Compound, Case, Functional, Remark, Result
Al(CH₃) adlayer on the Al/Co-terminated CoAl(110) surface, 0.91 nm² cell, rev-vdW-DF2, "not checked against measurements; at best metastable in rev-vdW-DF2; a forced packing, past saturation", "E_form per adsorbate (mean, 11.0 nm⁻², reference states Al(s), CH₄(g), H₂(g)) -0.04 eV"
an adlayer of acac on Cu(111), "0.9 nm² cell, acac: acetylacetonate", RPBE//rev-vdW-DF2, not checked against measurements, "E_f/adsorbate (mean) at 1.1 per nm², gas references CH₄, H₂O and H₂ 7.05 eV; E_f/adsorbate (mean) at 2.2 per nm², gas references CH₄, H₂O and H₂ 7.11 eV; E_f/adsorbate (mean) at 3.3 per nm², gas references CH₄, H₂O and H₂ 7.36 eV; E_f/adsorbate (mean) at 4.4 per nm², gas references CH₄, H₂O and H₂ 7.82 eV; E_f/adsorbate (mean) at 5.5 per nm², gas references CH₄, H₂O and H₂ 8.42 eV"
an adlayer of atomic Cl on Mo/N-terminated β-Mo2N(001), 1.08 nm² cell, rev-vdW-DF2, not checked against measurements, "integral formation energy per adsorbate at 0.9 nm⁻², referred to gaseous Cl₂ -2.82 eV; integral formation energy per adsorbate at 3.7 nm⁻², referred to gaseous Cl₂ -2.81 eV; integral formation energy per adsorbate at 5.6 nm⁻², referred to gaseous Cl₂ -2.79 eV; integral formation energy per adsorbate at 6.5 nm⁻², referred to gaseous Cl₂ -2.67 eV; integral formation energy per adsorbate at 7.4 nm⁻², referred to gaseous Cl₂ -2.55 eV; integral formation energy per adsorbate at 9.3 nm⁻², referred to gaseous Cl₂ -2.36 eV"
CH₃O adlayer on the Hf/N-terminated HfN(100) surface, 1.03 nm² cell, optB88-vdW//rev-vdW-DF2, "not checked against measurements; the surface itself rearranges; the program warned about an electronic state; may be far too high, as forms that rebuild the surface were set aside", "E_f/adsorbate (mean) at 12.7 per nm², gas references CH₄, H₂O and H₂ -0.06 eV"
SiH adlayer on the Si-terminated ZrSi₂(021) surface (c < a < b), 0.92 nm² cell, r2SCAN+rVV10//rev-vdW-DF2, not checked against measurements, mean energy of formation per adsorbate from SiH₄(g) and H₂(g) at 1.1 per nm² -0.87 eV; mean energy of formation per adsorbate from SiH₄(g) and H₂(g) at 6.6 per nm² -0.59 eV; mean energy of formation per adsorbate from SiH₄(g) and H₂(g) at 8.7 per nm² -0.44 eV; mean energy of formation per adsorbate from SiH₄(g) and H₂(g) at 10.9 per nm² -0.30 eV
an adlayer of NH on Al-terminated θ-CuAl2(001), 1.46 nm² cell, optB88-vdW//rev-vdW-DF2, not checked against measurements; the surface itself rearranges, mean energy of formation per adsorbate from NH₃(g) and H₂(g) at 10.9 per nm² -1.33 eV; mean energy of formation per adsorbate from NH₃(g) and H₂(g) at 11.6 per nm² -1.24 eV; mean energy of formation per adsorbate from NH₃(g) and H₂(g) at 13.0 per nm² -1.05 eV
N adlayer on the Ru(101̄1) surface, 0.93 nm² cell, rev-vdW-DF2, the surface itself rearranges, "integral formation energy per adsorbate at 15.1 nm⁻², referred to gaseous N₂ 0.04 eV; integral formation energy per adsorbate at 16.2 nm⁻², referred to gaseous N₂ 0.15 eV"
Al(CH₃) adlayer on the Al/Ni-terminated NiAl(110) surface, 0.94 nm² cell, r2SCAN+rVV10//rev-vdW-DF2, not checked against measurements, "E_form per adsorbate (mean, 7.5 nm⁻², reference states Al(s), CH₄(g), H₂(g)) -0.40 eV; E_form per adsorbate (mean, 8.5 nm⁻², reference states Al(s), CH₄(g), H₂(g)) -0.34 eV; E_form per adsorbate (mean, 9.6 nm⁻², reference states Al(s), CH₄(g), H₂(g)) -0.10 eV"